crystal	symmetry	case	method	result
Y6Cu2Sn2SeS13	P3	-	HSE06	lattice constant a 9.772 Å; lattice constant c 6.267 Å
orthorhombic TiSi	Cmmm	-	r2SCAN	lattice constant a 3.655 Å; lattice constant b 4.134 Å; lattice constant c 3.805 Å
orthorhombic ZnSnO3	Pnc2	-	r2SCAN	lattice constant a 5.402 Å; lattice constant b 7.778 Å; lattice constant c 5.247 Å
trigonal Mg2ZnSb2	P3m1	Ga at the Zn position, 1 out of 9	r2SCAN	lattice constant a 4.444 Å; lattice constant c 7.268 Å; mean distance from the doped site to its 7 nearest neighbours 2.962 Å; change in volume per atom 0.588 %
ZnMoO4	-	Li at the Zn position in a sheet, 1 out of 6	r2SCAN	lattice constant a 4.769 Å; lattice constant b 4.816 Å; height between the outermost atoms 4.520 Å; mean distance from the doped site to its 4 nearest neighbours 2.031 Å; change in area per atom 0.152 %
monoclinic Y2PtZn5	P21/m	Au at the Zn position (9-fold site), 1 out of 20	r2SCAN	lattice constant a 4.119 Å; lattice constant b 8.981 Å; lattice constant c 8.284 Å; mean distance from the doped site to its 9 nearest neighbours 2.827 Å; change in volume per atom 0.832 %
tetragonal TiRhCu	I4mm	-	r2SCAN	lattice constant a 3.159 Å; lattice constant c 8.268 Å
tetragonal HfPd5Al	P4/mmm	Ti at the Hf position, 12.5% Ti substitution	r2SCAN	lattice constant a 4.005 Å; lattice constant c 6.904 Å; mean distance from the doped site to its 12 nearest neighbours 2.782 Å; change in volume per atom -0.466 %
enargite-type Cu3SbS4	-	I at the S position (site 3 of 3), 1 out of 16	r2SCAN	lattice constant a 7.622 Å; lattice constant b 6.594 Å; lattice constant c 6.337 Å; mean distance from the doped site to its 4 nearest neighbours 2.838 Å; change in volume per atom 2.876 %
monoclinic InGa2Te3	Cm	-	r²SCAN+D3(BJ)	lattice constant a 17.85 Å; lattice constant b 4.157 Å; lattice constant c 10.75 Å; density 5.460 g/cm³; mean distance to the nearest neighbour 2.618 Å; β of the conventional cell 103.7 °
orthorhombic CdZnSeTe	I212121	Sb at the Zn position, 1 out of 8	r2SCAN	lattice constant a 6.187 Å; lattice constant b 6.179 Å; lattice constant c 12.30 Å; mean distance from the doped site to its 4 nearest neighbours 2.943 Å; change in volume per atom 2.865 %
NiHgF6	R-3	Cd substituting for Hg, 1 in 4	r2SCAN	lattice constant a 4.974 Å; lattice constant c 13.94 Å; mean distance from the doped site to its 6 nearest neighbours 2.247 Å; change in volume per atom -0.679 %